clean tungsten (110) versus OH-terminated amorphous TiO2 (4.1 OH/nm²), initial uptake of TiCl4 with no inhibitor, precursor supplied at 10 Pa | transition-state theory on r²SCAN+rVV10 (no better than guessing on published processes) (remark: this method missed its lab check on sticking probabilities; first steps on ideal surfaces, not a film's selectivity; one patch of a glass that a learned potential made; this approach missed its lab check on selectivity; uptake on TiO2 may be too high; uptake on W(110) may be too high) | log10 of the uptake rate on W(110) over that on TiO2 (150 °C): 0.0 | log10 of the uptake rate on W(110) over that on TiO2 (250 °C): 0.0 | log10 of the uptake rate on W(110) over that on TiO2 (350 °C): 0.0